DFT results

O on the Ru(0001)-supported Tc monolayer with an interlayer of Co was studied in the mean of r²SCAN and BEEF-vdW, where its O chemisorption energy at 1/4 ML equals -3.76 eV, its differential adsorption energy of oxygen on going from 1/4 to 1/2 monolayer equals -3.44 eV, its O adsorption energy (θ = 1/2 → 1 ML) equals -3.01 eV, its work function shift at 1/4 ML coverage equals 0.15 eV, its frequency of the oxygen vibration normal to the surface at 1/4 ML coverage equals 509 cm^-1 and its layer inversion energy for the two outermost layers under adsorbed oxygen equals 0.12 eV per atom.
the Ir Σ5(210) GB with two H interstitials (sites 1 and 2) in a 2× supercell was studied in PET-MAD (a learned potential), where its average segregation energy per defect equals -0.706 eV and its grain boundary excess volume equals 0.474 Å.
Within PET-MAD (a learned potential), a Σ17(223) grain boundary in Cu with S in hole 1 and its tight atom taken out is found to have an average segregation energy per defect of -0.323 eV and a grain boundary excess volume of 0.855 Å.
Within HSE06 hybrid DFT, carbon moving from the NH-substituted O site past Si⁴⁺ to O at the -3.5%-strained interface between Si(110) and SiO2 (model A, Si–O–Si angles of 135° and 117° around site 17) is found to have a defect formation energy E_form, taking the atom in crystalline silicon as the reference of 3.27 eV and a final-state energy relative to the initial state of the hop of 1.83 eV.
O2 on Ru(0001) at +8% strain, bare was studied in PET-MAD (a learned potential), where its O2 dissociation barrier height equals 0.00 eV and its dissociative chemisorption energy ΔE_diss of O2 equals -7.97 eV.
Within MP2 (Psi4), the SiClBr + H3Si–Cl insertion reaction is found to have a binding energy of the pre-reaction complex of 17.67 kJ/mol, a barrier to insertion of 41.43 kJ/mol and a ΔE_rxn of -153.09 kJ/mol.
Within PET-MAD (a learned potential), an oxygen adlayer on a W(110) slab at +4% strain with the second metal layer replaced by Mo is found to have an O chemisorption energy at 1/4 ML of -5.00 eV, a differential adsorption energy of oxygen on going from 1/4 to 1/2 monolayer of -5.10 eV, an O adsorption energy (θ = 1/2 → 1 ML) of -4.51 eV and a frequency of the oxygen vibration normal to the surface at 1/4 ML coverage of 467 cm^-1.
Within PET-MAD (a learned potential), structure II of the (100) Σ5 twist grain boundary in Cu containing a monovacancy on the tight site is found to have an average segregation energy per defect of -0.226 eV, a grain boundary energy (GBE) of 1.54 J/m^2 and a grain boundary excess volume of 0.592 Å.
Within PET-MAD (a learned potential), Rb diffusion via the O-Si⁴⁺-O pathway in amorphous SiO2 (model D, site 16, Si-O-Si bond angles of 115° and 123°) is found to have a defect formation energy E_form, taking the atom in crystalline silicon as the reference of -7.51 eV and a final-state energy relative to the initial state of the hop of -1.02 eV.
Within PET-MAD (a learned potential), a (20-23) grain boundary in Ru with O in hole 3 and S for its roomy atom and its tight atom taken out is found to have an average segregation energy per defect of -1.36 eV, a grain boundary energy (GBE) of 0.547 J/m^2 and a grain boundary excess volume of 0.979 Å.
Within MP2 (Psi4), the insertion of Ga(NH2) into the H3C–SiH3 bond is found to have a barrier to insertion of 170.00 kJ/mol, a ΔE_rxn of -38.11 kJ/mol and a singlet–triplet splitting of the attacking species of 296.13 kJ/mol.
the Mo Σ13(320) grain boundary was studied in r²SCAN (CP2K, on a learned potential's structure), where its specific resistance γ_R equals 0.7005 fΩ m².